Compound; Symmetry; Case; Functional; Result
orthorhombic ordered Hf0.5Ti0.5O2; P2_12_12, orthorhombic; -; GGA-PBEsol; maximum first-shell O–neighbour separation r_max 2.164 angstrom
monoclinic ordered AlAs0.875Sb0.125; Pm, monoclinic; uniaxial [010] strain of +2.4%; DFT-LDA; theoretical minimum direct band gap 1.137 eV
hexagonal Nb2V2GaC3; P6_3/mmc, hexagonal; -; GGA-PBE; "a-axis lattice constant 3.041 angstrom; c-axis length 23.56 angstrom"
hexagonal Ta3Al3C5; P6_3/mmc, hexagonal; uniaxial [1-100] strain of -0.5%; GGA-PBEsol; "electronic density of states near the Fermi level (within about 0.4 eV) 0.257 states/eV per atom; E_strain 0.393 meV atom⁻¹; tension-positive uniaxial stress -1.823 GPa"
rhombohedral GeSi5C5Sn; R3, rhombohedral; biaxially strained by +2% in the (0001) plane, cell otherwise fixed; HSE06@PBE; theoretical band gap 2.21 eV
trigonal ordered CuIn0.5Ga0.5O2; P-3m1, trigonal; -; SevenNet-l3i5 (machine-learned potential); volume per atom 12.7 Å^3/atom
hexagonal AlBN2; P-6m2, hexagonal; external pressure of 2 GPa; GW (G₀W₀@LDA); theoretical band gap 3.49 eV
hexagonal RbAuTe2; P6_3/mmc, hexagonal; -; GGA-PBEsol; volume per atom 32.3 Å^3/atom